Calculations on the (0 1 0) facet of C₁₂H₈Cl₂FeN₄ (P2₁/c) (N-terminated, with H, CH, N and C beneath, from the bulk band edges) with HSE yield an E_vac − E_VBM of 5.95 eV. Calculations on Al vacancy in AlVO4 (C2/m) with r²SCAN with HSE06 band edges (remark: further charges may be stable) yield a zero-phonon line (ZPL) for electron capture at q = +1 of 2.03 eV, a relaxation energy for electron capture in charge state +1 of 0.76 eV, an average phonon energy for electron capture in charge state +1 of 67 meV, a lower limit on the Huang–Rhys factor for electron capture by a center of charge +1 of 11.3, a classical barrier height Eb for radiationless electron capture at defect charge +1 of 0.54 eV and a photoluminescence peak energy for radiative recombination of a conduction-band electron with the defect in charge state +1 of 1.28 eV. With r²SCAN with HSE06 band edges, we obtain for the Ga(Ge) defect in GeNb₂O₆ (Cc) (in the growth environment that most promotes this defect) a formation energy with the Fermi level at midgap of 1.26 eV. Calculations on the (1 1 0) facet of ThFe₂Al₁₀ (Cmcm) (terminated by a half layer of Al, with Al beneath) with r²SCAN yield a workfunction of 4.33 eV.